{"formula": "SiO2 (silicon(IV) oxide)", "sg": "No. 92", "case": "tetragonal α-cristobalite, [100] shear on (011) planes, relaxed in all other stresses", "xc": "RPBE", "shear component of the Cauchy stress at an imposed shear strain of 21% [GPa]": 6.99, "shear component of the Cauchy stress at an imposed shear strain of 24.5% [GPa]": 8.08, "shear component of the Cauchy stress at an imposed shear strain of 28% [GPa]": 9.17, "shear component of the Cauchy stress at an imposed shear strain of 31.5% [GPa]": 10.3, "shear component of the Cauchy stress at an imposed shear strain of 35% [GPa]": 11.5, "shear component of the Cauchy stress at an imposed shear strain of 38.5% [GPa]": 12.7}
{"formula": "monoclinic zirconium oxide", "sg": "No. 14", "case": "As_O defect, O sublattice position coordinated by 4 Zr atoms, mean separation 2.21 Å, total spin magnetization 0 μB (charge state +5), 1 μB (charge state +4), metastable state of the +5 defect", "xc": "r²SCAN", "remark": "it has rearranged away from the named sites; one charge is never the lowest (negative U); an unsure charge correction; the carrier changes its orbital on the way; from an extrapolated curve; such barriers missed their lab check, and real ones can be far lower", "classical barrier for electron capture at charge state +5 (configuration-coordinate diagram) [eV]": 0.07}
{"formula": "unterminated amorphous InGaZnO4", "case": "one impact of a neutral 25 eV H atom, 0° incidence, aim 0.1 Å from the highest In atom, line of flight 1.69 Å from O at 0 Å and 0.10 Å from In at −1.2 Å relative to the top, T_slab = 0 K", "xc": "r²SCAN molecular dynamics", "remark": "not checked against measurements; the pseudopotentials make the closest collision's repulsion too high; one trajectory, not a mean; a learned potential made the glass", "KE of reflected H [eV]": 24.13, "percentage of initial kinetic energy retained by the reflected hydrogen [%]": 96.5, "outgoing angle of the reflected hydrogen atom with respect to the surface normal [degrees]": 18, "angle between the incident and final velocities of the scattered H [degrees]": 162}
{"formula": "intermediate in the gas-phase ligand-exchange reaction ScBr3 + TiCl4 → ScBr2Cl + TiBrCl3", "case": "spin singlet, original and newly formed bonds coexisting", "xc": "ωB97X-D3(BJ)", "Ti-Br bond distance (bond that forms during the reaction) [Å]": 2.54, "MBO(Ti–Br) for the bond formed during the reaction": 0.69}
{"formula": "Ruddlesden-Popper-type Ca4Hf3O10", "case": "monodomain P21/c phase under (001) epitaxial strain of +2%, referred to ideal Ruddlesden-Popper axes a ≤ b, fixed-strain response at 0 K", "xc": "GGA-PBEsol", "remark": "not checked against measurements; the Ruddlesden-Popper cell can't hold tilts that may lower it", "effective out-of-plane k value over ±1 MV/cm": 21.3, "induced polarization along the film normal at E = 1 MV/cm [μC/cm2]": 1.80, "out-of-plane energy storage density at 1 MV/cm [J/cm³]": 0.90}
{"formula": "bixbyite yttrium(III) oxide", "case": "(F_O + Zr_Y) complex, charge -2, on the Y site with 6 O at 2.25 to 2.33 Å, atom: Zr with 5 O at 2.09 to 2.86 Å, part of the defect", "xc": "PBEsol ΔSCF on r²SCAN geometries", "remark": "such values missed their lab check, which had only other elements; the ground state's spin is unsure; less sure, as charge may have moved towards the hole", "Zr 3d core-level shift with respect to Zr_Y in the +1 charge state [eV]": -2.59}
{"formula": "Si2H6(ads) → 2 SiH3(ads) on NiSi2(111) (Si-terminated) with a preadsorbed Ni coverage of 15.6 nm⁻²", "case": "A = 1.15 nm²", "xc": "RPBE//rev-vdW-DF2", "remark": "not checked against measurements; the surface itself rearranges; an adsorbate has partly split", "surface reaction energy ΔE, each adsorbate in its own cell [eV]": -0.92}
{"formula": "amorphous GaZnO_x (Ga/Zn = 1/2)", "case": "O atom (bonded to 1 Ga and 3 Zn; to 1 Ga and 2 Zn without the defect; 2.97 Å from the defect) at an O vacancy (charge 0; the missing O was bonded to 1 Ga and 2 Zn; nearest metals Zn at 1.3 Å, Ga at 1.6 Å, Zn at 1.7 Å, Zn at 3.4 Å and Ga at 3.5 Å)", "xc": "LAK on r²SCAN geometries", "remark": "such values missed their lab check; a learned potential made the glass", "electric quadrupole coupling constant C_Q of the O-17 nucleus [MHz]": -3.12}
{"formula": "a-In–Ga–Zn–O with cation ratio In:Ga:Zn = 10:1:1", "case": "O atom (bonded to 4 In; 2.98 Å from the defect) at an O vacancy with one H 2.1 Å away (charge -1; as H on metal; the missing O was bonded to 3 In and 1 Zn; the metals nearest to the vacant site are In at 1.6 Å, In at 1.8 Å, Zn at 2.4 Å, In at 2.8 Å and In at 3.5 Å)", "xc": "HSE06 on r²SCAN geometries", "remark": "such values missed their lab check; a learned potential made the glass; it may ionize in a larger cell; metals trap two of the electrons, and in HSE06 such forms are almost never as stable as charge +1; the sign means little, as η is near 1", "electric quadrupole coupling constant C_Q of the O-17 nucleus [MHz]": -1.57}
{"formula": "AsH3/GaN(0001) with OH and H2O on the top-layer Ga atoms in a 3:1 ratio", "case": "non-dissociative adsorption, θ = 0.95 nm⁻²", "xc": "ωB97M-V//r²SCAN+rVV10", "remark": "not checked against measurements; the slab has an unscreened polarization field; the surface is metastable, as it has a lower form", "adsorption energy (negative if bound) [eV]": -0.23}
{"formula": "Si (elemental silicon)", "sg": "No. 227", "case": "K interstitial at the perfect 60° dislocation, Burgers vector 1/2⟨110⟩, line along ⟨110⟩, glide plane (111), core structure: glide set, with a 5/7 ring and its core atoms paired along the line, one defect per 15.4 Å of line", "xc": "r²SCAN", "nearest-neighbor distance of K in bulk, q = +1 [Å]": 2.59, "Löwdin partial charge of K in the bulk for the +1 charge state [e]": 0.85}
{"formula": "Al3Ru2", "sg": "No. 139", "case": "Ni_Ru defect, element-rich limits at μ_i = μ_i(pure element) or where a vacancy formation energy reaches zero, other compounds neglected", "xc": "RPBE on r²SCAN geometries", "remark": "not checked against measurements", "defect formation energy of dissolved Ni, Ru-rich chemical potentials, bulk Ni reference [eV]": 0.31, "defect formation energy of dissolved Ni, Al-rich chemical potentials, bulk Ni reference [eV]": -1.38}